First-principles data

Crystal, Space group, Theory, net magnetic moment μ [μB per atom]
Rb₂MgBeF₆, "Fm3̄m, No. 225", r2SCAN0, 0.00
ZrNTe, P4/nmm, r2SCAN+rVV10, 0.00
RbAlF₄, "P4/mmm, No. 123", r2SCAN+rVV10, 0.00
Rb₃FeS₃, "P2₁/c, No. 14", r2SCAN+rVV10, 0.00
EuIrAgH6, F-43m, DFT-r2SCAN, 0.78
CaPdF₄, "I4/mcm, No. 140", DFT-r2SCAN, 0.00
LaNi₂P₄, "I4/mmm, No. 139", DFT-r2SCAN, 0.00
MgMoO3, Cc, r2SCAN+U, 0.40
CaAuF₅, "P1̄, No. 2", DFT-r2SCAN, 0.00
KCuHfS3, Cmcm, DFT-PBE, 0.00
Tl2MnF6, Fm-3m, r2SCAN+U, 0.00
SrCa₂SnS₄, "Pmn2₁, No. 31", DFT-r2SCAN, 0.00